r2SCAN ΔSCF on r2SCAN+rVV10 geometries run on bixbyite (Ia-3) In2O3 with a hydroxylated (111) face carrying bridging OH at an areal density of 3.4 nm⁻², N atom (in C6H18N3Sn; bonded to 2 C and Sn) of the adsorbed product of the step O-H* + Sn(NMe2)4 → O-Sn(NMe2)3* + HNMe2, adsorption density 0.56 nm⁻² (remark: not checked against measurements; the product may have lower forms) finished: ΔEB(N 1s) vs. gas-phase Sn[N(CH3)2]4 (N bonded to 2 C and Sn) = -0.48 eV, initial-state contribution to ΔEB(N 1s), referenced to the N site with one Sn and 2 C neighbors in Sn[N(CH3)2]4(g) = 0.32 eV, final-state effect in the N 1s core-level binding energy shift with respect to N coordinated to 2 C and Sn in gas-phase TDMASn = -0.80 eV
PBEsol ΔSCF on HSE06 geometries run on epitaxial Al0.25Ga0.75N constrained to the in-plane lattice of its GaN(0001) substrate, N atom (bonded to 4 Ga at 1.92 to 1.97 Å; 3.2 Å from the defect's centre; 6.1 Å into the GaN from the interface at the N face (000-1) of GaN) at an N vacancy (charge -1; 6.2 Å into the GaN from the interface at the N face (000-1) of GaN) in a stack (remark: atoms' shifts narrowly missed their lab check; one small model of the interface; the alloy is an ordered stand-in) finished: N 1s binding energy shift referenced to the average in the interior of defect-free GaN = -0.56 eV, initial-state (IS) core-level shift ΔEIS of N 1s, with the mean binding energy inside the defect-free GaN taken as zero = -0.43 eV, core-hole screening term in the nitrogen 1s photoemission shift from the mean line inside the GaN before the defect is introduced = -0.13 eV
HSE06 ΔSCF run on Al2O3 on (0001)-oriented GaN, N atom (bonded to 3 Ga at 1.83 to 1.84 Å; 2.1 Å from the defect's centre; 4.2 Å into the GaN from the interface at the Ga face (0001) of GaN) at a Ga vacancy (charge -3; 3.4 Å into the GaN from the interface at the Ga face (0001) of GaN) in a stack (remark: atoms' shifts narrowly missed their lab check; one small model of the interface; the glass has partly ordered; includes a wider rearrangement of the stack) finished: N 1s binding energy shift referenced to the average in the interior of defect-free GaN = -2.52 eV
r2SCAN ΔSCF on HSE06 geometries run on GaN/SiO2 heterostructure formed on the polar surfaces of GaN, N atom (bonded to 1 Si at 1.85 Å and 3 Ga at 1.94 to 2.00 Å; bonded to the added Si; 1.4 Å into the GaN from the interface at the Ga face (0001) of GaN) at a Ga dangling bond (backed by three N) with Si in place of the Ga (charge 0; 0.6 Å into the GaN from the interface at the Ga face (0001) of GaN) in a stack (remark: atoms' shifts narrowly missed their lab check; one small model of the interface) finished: N 1s binding energy shift referenced to the average in the interior of defect-free GaN = -0.25 eV
r2SCAN ΔSCF on HSE06 geometries run on Al0.25Ga0.75N/Si3N4 heterostructure formed on the polar surfaces of Al0.25Ga0.75N, N atom (bonded to 2 Al at 1.76 to 1.83 Å and 1 Ga at 1.89 Å; 2.8 Å from the defect's centre; 1.2 Å into the Al0.25Ga0.75N from the interface at the N face (000-1) of Al0.25Ga0.75N) at an N vacancy (charge +3; 3.3 Å into the Al0.25Ga0.75N from the interface at the N face (000-1) of Al0.25Ga0.75N) in a stack (remark: atoms' shifts narrowly missed their lab check; one small model of the interface; not converged with the cell's size) finished: N 1s core-level shift relative to the same atom in the defect-free structure = -0.65 eV
PBEsol ΔSCF on r2SCAN+rVV10 geometries run on clean monoclinic ZrO2(-111) slab, N atom (bonded to H, C and Si, and to Zr of the surface; donating an H bond to O) of intact adsorbed SiH2(NHtBu)2, adsorption density 0.75 nm⁻² (remark: not checked against measurements) finished: core-level N 1s binding-energy shift (relative to N bonded to H, C and Si in gaseous SiH2(NHtBu)2) = -0.40 eV
r2SCAN ΔSCF on r2SCAN+rVV10 geometries run on amorphous InGaZnO4 bearing 6.9 OH groups per square nanometer, N atom (bonded to H, C and Si, and to Ga of the surface) of intact adsorbed SiH2(NHtBu)2, adsorption density 0.43 nm⁻² (remark: not checked against measurements; one small patch, and a learned potential made the glass; the surface is metastable, as it has a lower form; a bond of the surface opens) finished: core-level N 1s binding-energy shift (relative to N bonded to H, C and Si in gaseous SiH2(NHtBu)2) = 0.10 eV, initial-state part of the N 1s shift (relative to N bonded to H, C and Si in gaseous SiH2(NHtBu)2) = 1.49 eV, final-state (screening) part of the N 1s shift (relative to N bonded to H, C and Si in gaseous SiH2(NHtBu)2) = -1.39 eV
HSE06 ΔSCF on r2SCAN+rVV10 geometries run on bare (010) β-Ga2O3, N atom (in C4H12N2Si; bonded to 2 C and Si, and to Ga of the surface) of reacted SiH(NMe2)3 (split into C4H12N2Si (on Ga and O), H (on Ga) and C2H6N (on Ga)), adsorption density 0.73 nm⁻² (remark: not checked against measurements; the surface is metastable, as it has a lower form; other products may be lower) finished: N 1s binding energy shift with respect to N bound to 2 C and one Si in gaseous tris(dimethylamino)silane = 1.88 eV
PBEsol ΔSCF on r2SCAN geometries run on amorphous Ta2O5 between TiN(001) electrodes with 5.2 more O per nm², N atom (bonded to 4 Ti at 1.95 to 2.04 Å; 2.8 Å from the defect's centre; in the electrode's outer plane) at interstitial O (1.8 Å into the amorphous Ta2O5 from the electrode's outer plane) in a stack (remark: atoms' shifts narrowly missed their lab check; one small model of the interface; includes a wider rearrangement of the stack; atoms move off their sites) finished: N 1s core-level shift relative to the same atom in the defect-free structure = -0.62 eV, N 1s chemical shift due to initial-state effects, relative to the same atom in the defect-free system = -0.60 eV, final-state relaxation contribution to the N 1s BE shift vs. the same atom with no defect = -0.02 eV
PBEsol ΔSCF on r2SCAN+rVV10 geometries run on (101) face of alpha-cristobalite SiO2 carrying 4.9 hydroxyls per square nanometre as single silanols, N atom (in a molecule with no bond to the surface; bonded to 2 C and Si; accepting an H bond from O; one of 2 alike) of intact adsorbed SiH2(NMe2)2, adsorption density 0.61 nm⁻² (remark: not checked against measurements) finished: core-level N 1s binding-energy shift (relative to N bonded to 2 C and Si in gaseous SiH2(NMe2)2) = 0.67 eV
HSE06 ΔSCF on r2SCAN+rVV10 geometries run on hydroxylated monoclinic HfO2(-111), with 2.3 terminal OH and 2.3 bridging OH per nm², N atom (bonded to H, and to O and 2 Hf of the surface) of intact adsorbed NH, coverage 0.76 per nm² (remark: not checked against measurements) finished: N 1s CLS relative to N coordinated to 3 H in an isolated NH3 molecule = -0.97 eV
PBEsol ΔSCF on r2SCAN geometries run on h-BN, Si–Si complex (Si_B–Si_B), at the measured lattice, charge 0, atom: N with 1 B at 1.43 Å and 2 Si at 1.64 to 1.75 Å, 1.6 Å from the defect (remark: such values missed their lab check) finished: EB(N 1s) − EB(N 1s, perfect crystal) = -0.66 eV
r2SCAN ΔSCF on r2SCAN+rVV10 geometries run on bare CoSi2(111), ending in a Si-Co-Si trilayer, N atom (bonded to 2 C and Al, and to Si of the surface; one of 2 alike) of intact adsorbed Al(NMe2)3, coverage 0.91 per nm² (remark: not checked against measurements) finished: core-level N 1s binding-energy shift (relative to N bonded to 2 C and Al in gaseous Al(NMe2)3, after adding the adsorbate-free surface's work function) = 0.82 eV, initial-state part of the N 1s shift (relative to N bonded to 2 C and Al in gaseous Al(NMe2)3, after adding the adsorbate-free surface's work function) = 3.21 eV, final-state (screening) part of the N 1s shift (relative to N bonded to 2 C and Al in gaseous Al(NMe2)3, after adding the adsorbate-free surface's work function) = -2.39 eV
r2SCAN ΔSCF on HSE06 geometries run on GaN/Si3N4 heterostructure formed on the polar surfaces of GaN, N atom (bonded to 2 Si at 1.68 to 1.72 Å and 1 Ga at 1.91 Å; 2.7 Å from the defect's centre; 1.1 Å into the amorphous Si3N4 from the interface at the Ga face (0001) of GaN) at an N dangling bond (backed by two Si and one Ga) (charge -1; 1.2 Å into the amorphous Si3N4 from the interface at the Ga face (0001) of GaN) in a stack (remark: atoms' shifts narrowly missed their lab check; one small model of the interface) finished: N 1s core-level shift relative to the same atom in the defect-free structure = -0.75 eV
r2SCAN ΔSCF on r2SCAN+rVV10 geometries run on amorphous Si3N4 with 4.3 NH2 and 4.3 NH per nm², N atom (in a molecule with no bond to the surface; bonded to 2 C and Si; accepting an H bond from N) of intact adsorbed SiMe3(NMe2), coverage 0.86 per nm² (remark: not checked against measurements; one small patch, and a learned potential made the glass; the surface is metastable, as it has a lower form) finished: N 1s core-electron binding energy (CEBE) relative to that of N with 2 C and one Si as bonded neighbours in the free Me3SiNMe2 molecule = -0.56 eV, ΔBE_initial(N 1s) vs. N bonded to 2 C and Si in SiMe3(NMe2)(g) = 0.44 eV, screening part of the nitrogen 1s core-level shift measured from N with 2 C and one Si as bonded neighbours in SiMe3(NMe2) vapour = -1.00 eV
r2SCAN ΔSCF run on hexagonal La2O3 (P-3m1), N on O's site next to Si on La's site, charge +2, on the O site with 4 La at 2.37 to 2.45 Å, atom: N with 1 O at 1.54 Å, 1 Si at 1.77 Å and 2 La at 2.61 to 2.66 Å, part of the defect (remark: such values missed their lab check) finished: N 1s XPS chemical shift vs. N on the O site (q = -1) = 3.46 eV, initial-state contribution to the N 1s core-level shift relative to substitutional N on the O site in charge state -1 = 2.74 eV, final-state screening term in ΔEB(N 1s) relative to N_O(q = -1) = 0.72 eV